{"compound": "4H-SiC", "system": "Ti-for-Si substitution, 4H, Si k site, neutral defect, directionally averaged", "method": "PBEsol (partly with r2SCAN force constants) + T-matrix and Boltzmann transport", "remark": "the same calculation in r2SCAN missed its lab check; from a small supercell, whose images affect the defect strongly", "lattice thermal conductivity at 300 K (1e17 defects/cm³) [W/(m K)]": 425, "lattice thermal conductivity at 300 K (1e18 defects/cm³) [W/(m K)]": 417, "lattice thermal conductivity at 300 K (1e19 defects/cm³) [W/(m K)]": 365, "lattice thermal conductivity at 300 K (1e20 defects/cm³) [W/(m K)]": 225, "lattice thermal conductivity at 300 K (1e21 defects/cm³) [W/(m K)]": 98.5}
{"compound": "2H-AlN", "system": "As-for-N substitution, q = +2, 2 unpaired e⁻, directional avg., excl. free-carrier scattering", "method": "r2SCAN + T-matrix and Boltzmann transport", "remark": "this method missed its lab check on dopants that give free carriers; the defect's scattering is probably a little low; leaves out scattering by the defect's spin or reorientation; rough, as its electronic state depends on the k-points", "lattice thermal conductivity at 300 K (1e17 defects/cm³) [W/(m K)]": 340, "lattice thermal conductivity at 300 K (1e18 defects/cm³) [W/(m K)]": 314, "lattice thermal conductivity at 300 K (1e19 defects/cm³) [W/(m K)]": 220, "lattice thermal conductivity at 300 K (1e20 defects/cm³) [W/(m K)]": 84.9}
{"compound": "ZnInGaO₄", "space_group": "R3m", "system": "Y-for-Zn substitution, ordered host, defect charge +1, carrier scattering of phonons omitted, direction-averaged", "method": "PBEsol (partly with r2SCAN force constants) + T-matrix and Boltzmann transport", "remark": "the same calculation in r2SCAN missed its lab check on dopants that give free carriers; the defect's scattering is probably a little low; the real, disordered material conducts heat much less well", "lattice thermal conductivity at 300 K (1e17 defects/cm³) [W/(m K)]": 23.2, "lattice thermal conductivity at 300 K (1e18 defects/cm³) [W/(m K)]": 23.2, "lattice thermal conductivity at 300 K (1e19 defects/cm³) [W/(m K)]": 22.6, "lattice thermal conductivity at 300 K (1e20 defects/cm³) [W/(m K)]": 19.4, "lattice thermal conductivity at 300 K (1e21 defects/cm³) [W/(m K)]": 11.8}